Simulation summary

| Crystal | Symmetry | System | Method | Remark | Result |
|---|---|---|---|---|---|
| cubic germanium (Ge) | Fd3̄m | N on Ge's site at the coherent twin boundary on (111), charge 0, with its carrier, as in a heavily doped crystal | PBEsol on rescaled r2SCAN geometries (VASP) | not checked against measurements | segregation energy at the site closest to the fault plane (negative = bound) -0.031 eV; ΔE_seg (most favorable site near the fault, negative = segregation favored) -0.055 eV |
| Al₃O₃N (amorphous) | - | one Ne atom, at one cell's bottleneck, in a ring of 5 Al, 1 N and 4 O atoms, centred 1.07 Å from the nearest atom of the undisturbed glass, closest contact Ne to Al 2.10 Å, at the transition state | r2SCAN+rVV10 | a learned potential made the glass; bonds of the glass change | QTAIM charge of Ne -0.09 e; largest shift in position of a host atom 1.32 Å; strain energy stored in the glass 1.46 eV |
| bare Si0.5Ge0.5(100), with buckled dimers (p(2×2)) | - | surface Si atom (bonded to 2 Ge, and to O and Ru of the adsorbate; 0.1 Å below the adsorbate-free surface's top heavy atom) beside reacted RuO4 (split into ORu (on Ge and Si), 2 × O (on Ge and Si) and O (on Si)), coverage 0.82 per nm² | r2SCAN+rVV10 | one random arrangement of the alloy; other products may be lower | minimum bond distance r_min(Si–Ge) 2.60 Å; length of the longest silicon–germanium bond 2.66 Å; substrate–adsorbate bond distance d(Si–O) 1.66 Å; substrate–adsorbate bond distance d(Si–Ru) 2.23 Å |
| the reaction Ru(CH2CHCHCH2)(CO)3* → Ru(CO)3* + CH2CHCHCH2* on Ru(0001) precovered with 1.9 CH2CHCHCH2 per nm² | - | 1.59 nm² cell | r2SCAN+rVV10//rev-vdW-DF2 | the same calculation in rev-vdW-DF2 missed its lab check on clean surfaces' barriers; a ligand is bound by another atom than usual | reaction barrier measured from the adsorbed reactant 1.02 eV |
| silicon (Si) | - | substitutional chlorine impurity, charge +1 | r2SCAN + T-matrix | not checked against measurements; rough, as its electronic state depends on the k-points; rough, as an atom is too loosely held to be harmonic; its structure depends on the supercell's size | lowest phonon resonance frequency (sharp or broad resonance) in the scattering phase shifts 2.0 THz |
| polar-oriented GaN with SiO₂ overlayers | - | added O atom (bonded to 3 Ga at 1.89 to 1.90 Å; 1.0 Å into the GaN from the interface at the N face (000-1) of GaN) at an N dangling bond (backed by three Ga) with O in place of the N (charge 0; 1.0 Å into the GaN from the interface at the N face (000-1) of GaN) in a stack | HSE06 ΔSCF | atoms' shifts narrowly missed their lab check; one small model of the interface; includes this model's interface dipole | O 1s chemical shift from the average binding energy in the bulk-like region of the amorphous SiO₂ in the absence of the defect -0.48 eV |
| ZnO | P63mc | wurtzite structure, under a constant hydrostatic tension of 2 GPa, in tension along [0001], other stresses relaxed, stress and strain counted from the hydrostatic state | RPBE | - | true tensile stress at 11.9% strain 14.5 GPa; true tensile stress at 12.5% strain 14.0 GPa |
| amorphous In-Ga-Zn oxide (In:Ga:Zn = 1:3:6) | - | O atom (bonded to 3 Zn; 3.55 Å from the defect) at interstitial H (charge -1; as a hydroxyl; nearest metals Ga at 2.3 Å, Zn at 2.3 Å, Zn at 2.6 Å, Zn at 2.7 Å and Zn at 2.8 Å) | DFT (r2SCAN) | such values missed their lab check; a learned potential made the glass; metals trap two of the electrons, and in HSE06 such forms are almost never as stable as charge +1; the sign means little, as η is near 1 | ¹⁷O quadrupole coupling constant (C_Q) -2.88 MHz; asymmetry ηQ of the quadrupole coupling tensor 0.99 |
| hydroxylated monoclinic HfO2(-111), with 2.3 terminal OH and 2.3 bridging OH per nm² | - | band of the torsion of OH bonded to Hf (mixed with the Hf-O stretch of OH bonded to Hf; motion of the slab's own bonds; 3 modes per cell) at the reacting site before the step O-H* + HfI4 → O-HfI3* + HI, 1.3 nm² cell | DFT (PBEsol) | not checked against measurements; less sure, as it couples to atoms that were held; rough, from few k-points | integrated IR absorption intensity per cell, summed over both in-plane polarisations 240 km/mol |
| short-circuited Mo(110)/Hf₀.₅Zr₀.₅O₂(001)/Mo(110) capacitor with a polar Pca2_1 film | - | 8 cation planes thick, ordered alloy, bcc Mo strained to fit the film, single domain, polarization counted from cubic fluorite, with Si in place of all the outermost cations at its top interface, polarized away from the top interface | TASK on r2SCAN+rVV10 geometries | not checked against measurements | change in electron barrier height at the top interface relative to the stoichiometric interface 0.06 eV |
| dehydroxylated α-quartz SiO₂(0001) with a siloxane-bridge termination | - | band of the Si-N stretch of N bonded to two C and Si (mixed with the symmetric N-C stretch of CH3 bonded to N; motion of the slab's own bonds; one mode per cell) at the reacting site after the step SiMe3(NMe2) → SiMe3* + NMe2*, 1.4 nm² cell | r2SCAN+rVV10 | the product may have lower forms | ⟨d⟩ of the stretching bonds 1.716 Å; Cartesian interatomic force constant along the bond 20.8 eV/Å² |
| the reaction Si2H6* → SiH3SiH2* + H* on Si-terminated tetragonal MoSi2(112) precovered with 2.4 (CH3)3CN per nm² | - | 1.65 nm² cell | RPBE//rev-vdW-DF2 | not checked against measurements | reaction energy relative to isolated adsorbed species, without coadsorbate interactions -0.21 eV |